[r²SCAN] (10-13) grain boundary in Ru with a vacancy at the expanded site: E_seg per defect = -0.201 eV, grain boundary energy = 2.667 J/m^2, excess volume per unit area = 0.691 Å, resistance-area product = 0.682 fΩ m²
[LDA (VASP, on a learned potential's structure, mesh ang: 32)] a Σ7(123) grain boundary in Ir with Si in hole 2 and C in hole 3: E_seg per defect = -0.91 eV
[r2SCAN (our DFT code, on a learned potential's structure, coarse mesh)] Ru (10-11) grain boundary with O segregated to interstitial sites 1 and 2: E_seg per defect = -1.85 eV, grain boundary energy = -3.89 J/m^2
[HSE06 (VASP, on a learned potential's structure, coarse mesh)] sulfur-substituted Σ5(310) grain boundary in molybdenum (roomy site): E_seg per defect = -2.62 eV
[r2SCAN (VASP, on a learned potential's structure, cutoff ev: 450, mesh ang: 32, semicore: True)] W Σ9(114) grain boundary with a vacancy at the loose site: E_seg per defect = -3.26 eV
[r2SCAN (our DFT code, on a learned potential's structure, coarse mesh)] Σ5(310) CSL boundary in Ir decorated with Si at interstice no. 1: E_seg per defect = -1.19 eV
[LDA (VASP, on a learned potential's structure, mesh ang: 32)] Σ27(115) CSL boundary in rhodium with S substituted for the loosely packed Rh atom: E_seg per defect = -0.73 eV, grain boundary energy = 0.95 J/m^2
[PET-MAD (a learned potential)] a Σ5(210) grain boundary in Ir with P in hole 1 and B in hole 2, in a 2-fold cell: E_seg per defect = -1.20 eV, grain boundary energy = 0.22 J/m^2, excess volume per unit area = 0.730 Å
[r²SCAN] Σ3(112) boundary in copper with S occupying interstitial void 1 and O substituting for Cu at the compressed site: E_seg per defect = -0.71 eV, excess volume per unit area = 1.57 Å
[PET-MAD (a learned potential)] Σ = 19 (116) boundary in molybdenum with carbon occupying interstice 3, sulfur substituting for the large-volume boundary atom and oxygen for the small-volume one: E_seg per defect = -1.30 eV, grain boundary energy = -0.16 J/m^2, excess volume per unit area = 1.15 Å
[HSE06 (our DFT code, on a learned potential's structure, mesh ang: 24)] Σ3(112) boundary in tungsten with H occupying interstitial void 3 and Si substituting for W at the compressed site: E_seg per defect = -0.0400 eV
[HSE06 (our DFT code, on a learned potential's structure, coarse mesh)] Cu Σ27(115) GB with S segregated to the large-volume substitutional site in the 2× supercell: E_seg per defect = -0.47 eV, grain boundary energy = 0.48 J/m^2
[r2SCAN (our DFT code, on a learned potential's structure, mesh ang: 24)] Σ5(310) CSL boundary in W decorated with O at interstice no. 1: E_seg per defect = -3.33 eV
[r²SCAN] Co Σ27(115) GB with Si segregated to the small-volume substitutional site: E_seg per defect = -0.27 eV, grain boundary energy = 0.79 J/m^2, excess volume per unit area = 0.736 Å
[HSE06 (our DFT code, on a learned potential's structure, mesh ang: 24)] C-doped W Σ3(112) grain boundary (interstitial site 1, 2-fold supercell): E_seg per defect = -1.85 eV
[r2SCAN (VASP, on a learned potential's structure, coarse mesh, grain ang: 13, relaxed ang: 9)] Σ13(134) Rh grain boundary with F at interstitial site 2: E_seg per defect = -2.33 eV
[r²SCAN] (10-11) ruthenium grain boundary containing a substitutional sulfur impurity at its compact site: E_seg per defect = -1.32 eV, grain boundary energy = -1.04 J/m^2, excess volume per unit area = 0.892 Å, resistance-area product = 0.874 fΩ m²
[r2SCAN (VASP, on a learned potential's structure, coarse mesh)] Σ9(114) grain boundary in Mo with O at interstitial site 1 and C at interstitial site 3: E_seg per defect = -1.88 eV, grain boundary energy = -0.72 J/m^2
[r2SCAN (our DFT code, on a learned potential's structure, mesh ang: 45)] (10-12) GB in Ru (configuration 2) with one C atom at interstitial site 3 and another replacing Ru at the expanded site: E_seg per defect = -0.0300 eV, grain boundary energy = 1.44 J/m^2
[r2SCAN (our DFT code, on a learned potential's structure, grain ang: 16, mesh ang: 40)] Si-doped W Σ3(112) GB (substitution at the compact site): E_seg per defect = -0.38 eV, grain boundary energy = 0.35 J/m^2
[r²SCAN] 2× Cu Σ5(210) grain-boundary supercell with C inserted interstitially at site 2: E_seg per defect = -0.94 eV, grain boundary energy = 0.48 J/m^2, excess volume per unit area = 0.568 Å, resistance-area product = 0.513 fΩ m²
[r2SCAN (VASP, on a learned potential's structure, coarse mesh)] Σ11(113) boundary of rhodium with O solute in interstice 1: E_seg per defect = -1.07 eV, grain boundary energy = -0.94 J/m^2
[PET-MAD (a learned potential)] a Σ27(115) grain boundary in Ir, second form, with H for its tight atom: E_seg per defect = -0.38 eV, grain boundary energy = 1.20 J/m^2, excess volume per unit area = 0.472 Å
[r2SCAN (VASP, grain ang: 14, mesh ang: 45, relaxed ang: 9)] a Σ11(113) grain boundary in Co with H in hole 1: E_seg per defect = -0.1 eV
[LDA (VASP, on a learned potential's structure, grain ang: 16, mesh ang: 16, relaxed ang: 12)] Mo Σ5(210) GB with one vacancy at its large-volume site and another at its small-volume site: E_seg per defect = -2.17 eV, grain boundary energy = 3.162 J/m^2
[HSE06 (our DFT code, on a learned potential's structure, mesh ang: 24)] Σ11(113) boundary of rhodium with P solute in interstice 1: E_seg per defect = -0.85 eV, grain boundary energy = -0.56 J/m^2
[r2SCAN (VASP, on a learned potential's structure, cutoff ev: 450, mesh ang: 32, semicore: True)] (10-13) grain boundary in ruthenium doped interstitially with phosphorus at position 1: E_seg per defect = -0.57 eV
[r²SCAN] a Σ7(123) grain boundary in Cu with S in hole 3 and C for its tight atom, in a 2-fold cell: E_seg per defect = -0.64 eV, grain boundary energy = 0.53 J/m^2, excess volume per unit area = 0.675 Å, resistance-area product = 0.563 fΩ m²
[LDA (VASP, mesh ang: 32)] second structural variant of the Σ9(114) boundary in cobalt with one carbon atom in interstice 1 and another in interstice 3: E_seg per defect = -0.13 eV, grain boundary energy = 1.11 J/m^2
[PET-MAD (a learned potential, grain ang: 16, relaxed ang: 11)] Cu Σ5(310) GB + 3 O_i (sites 1, 2, 3): E_seg per defect = -1.08 eV, excess volume per unit area = 1.49 Å
[r²SCAN] Σ5(310) grain boundary in Mo with N at interstitial site 1, O at interstitial site 2 and C substituted at the tight site: E_seg per defect = -1.88 eV, excess volume per unit area = 1.46 Å
[r2SCAN (VASP, on a learned potential's structure, coarse mesh)] a Σ5(310) grain boundary in Mo with O in hole 1, in a 2-fold cell: E_seg per defect = -2.15 eV, grain boundary energy = 0.73 J/m^2